Simulation summary

According to HSE06 hybrid DFT, the (110) surface of ZrNF [F-43m] (3.6 Å film) has an ionization potential of 6.45 eV.
At the DFT-LDA level, the NiAs-type nickel bismuthide (10-10) surface (slab thickness = 14.2 Å) shows a work function of 4.28 eV.
According to r2SCAN meta-GGA, a neutral Ge vacancy in GST-124 [R-3m] (supercell size: 28 atoms) has a mean outward shift of the defect site's first shell of neighbours of -0.051 Å and a largest shift of a host atom of 0.508 Å.
According to DFT (PBEsol), the (001) surface of molybdenum chromium silicide (MoCrSi2) [P21] (slab thickness = 9.4 Å) (remark: doubtful) has a net moment of 0.21 μB per atom.
According to DFT (PBEsol), the (0001) surface of hcp Ag [P63/mmc] (7.1 Å film) (remark: doubtful) has a work function of 4.64 eV. As measured, Ag (phase not stated) has a work function of 4.43 eV (approximate, surface-state dependent, photoelectric effect).
According to WC, the intermetallic CoCuAl (110) surface [F-43m] (slab thickness = 9.7 Å) has a density of states within about 0.2 eV of the Fermi level of 0.829 states/eV per atom and a largest spin moment on one atom of 1.061 μB.
According to DFT-LDA, a neutral Si vacancy (site 3 of 8) in hafnium titanium tungsten silicide (HfTi2WSi8) [Pm] (24-atom supercell, referenced to the pure elements) has a defect formation energy of 0.51 eV.
At the DFT (PBE) level, N incorporated on the O sublattice (site 2 of 3) in rhodium iridium oxide (RhIr3O8) [Cmmm] (1/16 substitution) (remark: doubtful: it includes the strain energy of another functional's geometry) shows a substitution energy of 1.68 eV.
According to DFT (PBE), the intermetallic W2Ag (010) surface [Fmmm] (slab thickness = 6.6 Å) has a density of states within about 0.2 eV of the Fermi level of 0.822 states/eV per atom.
According to SevenNet-l3i5+D3(BJ) (machine-learned potential), CdGeCl6 [R3] has a volume of 25.1 Å³ per atom.
At the DFT-LDA level, the cobalt metal (110) surface [Fm-3m] (slab thickness = 7.5 Å) shows a work function of 4.79 eV. When Co (fcc, Fm-3m) is measured, the work function is 5 eV.
At the DFT (PBEsol) level, Al4Ga2P2SbAs3 [P1] shows a volume of 22.8 Å³ per atom.
According to PW91, a (110) thin film of indium metal (with a thickness of about 13 Å) has a density of states within about 0.2 eV of the Fermi level of 0.564 states/eV per atom.
At the DFT (PBE) level, Si substituting for Al in GaAlO3 [R32] (1 in 8) shows a lattice constant a of 4.968 Å, a lattice constant c of 13.37 Å, a mean distance from the doped site to its 6 nearest neighbours of 1.849 Å and a change in volume per atom of 1.147 %.
According to rev-vdW-DF2, ScAuGe [P63mc] (remark: doubtful: the average over energy may be far from the value at the Fermi level itself, and can even change the other way) has a density of states within about 0.4 eV of the Fermi level of 0.403 states/eV per atom.
According to DFT (PBEsol), Nb2AsP [Imm2] (remark: doubtful: it includes the strain energy of another functional's geometry) has an energy of formation of -0.91 eV per atom.
At the DFT (PBE) level, the (11-20) surface of SrCdZnAs2 [P3m1] (4.3 Å film) shows an electron affinity of 3.22 eV.
According to PBE0@PBE, a neutral Si antisite on the Hf site (site 2 of 3) in HfSiC2 [P3m1] (supercell size: 36 atoms) has a calculated widest gap near the Fermi level of 2.382 eV and a calculated gap between filled and empty levels of 2.382 eV.
According to DFT (PBE), B incorporated on the Si sublattice (site 2 of 2) in α-trisilicon tetranitride (1/12 substitution) (remark: doubtful) has a net spin moment of the cell of 0.486 μB and a largest spin moment on one atom of 0.070 μB.
According to DFT-LDA, As incorporated on the S sublattice (site 3 of 3) in Sn2S3Se [P3m1] (1/12 substitution) (remark: doubtful) has a net spin moment of the cell of 0.008 μB and a largest spin moment on one atom of 0.001 μB.
According to DFT (PBEsol), scandium indium aluminum nitride (Sc3In2AlN6) [P2/m] has a hole mass (harmonic mean over directions) of 0.281 m_e and an energy of mixing from Sc5AlN6 and In5AlN6 in the P2/m structure of 38.88 meV/atom.
According to rVV10, a 2D sheet of vulcanite cupric telluride [Pmmn] (1 ML) has a density of states within about 0.2 eV of the Fermi level of 0.372 states/eV per atom.
According to PW91, zinc blende copper monochloride [F-43m] has a calculated widest gap near the Fermi level of 0.530 eV and a calculated gap between filled and empty levels of 0.530 eV. Experimentally, it has a band gap of 3.4 eV (direct).
According to PBE+rVV10L, a 2D sheet of GaIn5Te5Se (remark: doubtful: it includes the strain energy of another functional's geometry) has an energy of mixing from In5GaSe6 and In5GaTe6 as such sheets of 11.97 meV/atom.
At the DFT-LDA level, the rutile germanium(IV) oxide (001) surface (slab thickness = 4.3 Å) (remark: doubtful: it includes the strain energy of another functional's geometry) shows a surface energy of 2.76 J/m².
At the HSE06 hybrid DFT level, a sheet of MnPS3 [C2/m] (2 layers) (remark: not the ground state) shows a net moment of 1.00 μB per atom.
According to PET-OMat-S (machine-learned potential), the monoclinic cobalt monogermanide (110) surface (slab thickness = 3.6 Å) has a surface energy of 1.35 J/m².
According to DFT-LDA, Bi incorporated on the Te sublattice (next to 3 Zr) in ZrHfSe2Te2 [P3m1] (25% Bi substitution) has a density of states within about 0.4 eV of the Fermi level of 0.320 states/eV per atom.
According to DFT (PBEsol), the (010) surface of HfSiO4 [Cmmm] (9.8 Å film) has a mean distance to the nearest neighbour of 1.853 Å, a distance between the film's outermost nuclei of 8.885 Å and a shortest distance between two atoms of 1.727 Å.
At the HSE03 level, CdZnO2 [Pmn21] shows a calculated smallest direct gap of 1.407 eV.
At the DFT (PBE) level, a neutral Ga-on-P antisite (next to 3 B and 1 Ga) in GaBP2 [R3m] (under +1.6% of biaxial strain in the (0001) plane ({111} on the underlying cubic axes), 28-atom cell) shows a mean outward shift of the defect site's first shell of neighbours of 0.114 Å and a largest shift of a host atom of 0.158 Å.
According to DFT (PBEsol), intermetallic PtNiZn2 [Pmmm] has a lowest optical phonon at the zone centre (negative if imaginary) of 117.0 cm⁻¹.